{"formula": "alpha-cristobalite SiO₂ (101) surface carrying 4.9 × 10¹⁴ single silanols/cm²", "case": "band of the Si-O stretch of O bonded to Hf and Si (mixed with the Hf-O stretch of O bonded to Hf and Si; the higher in wavenumber of 2 such; one mode per cell) at the reacting site after the step Hf-O-H* + SiMe3(NMe2) → Hf-O-SiMe3* + HNMe2 (earlier: HfCl4 binds at O-H and loses Cl as HCl, then H2O replaces the grafted group's Cl with OH, releasing HCl (three times)), 1.6 nm² cell", "xc": "r2SCAN+rVV10", "remark": "such values missed their lab check in r2SCAN+rVV10; the product may have lower forms", "harmonic frequency [cm-1]": 1064, "ν̃_harm with H replaced by ²H [cm-1]": 1062}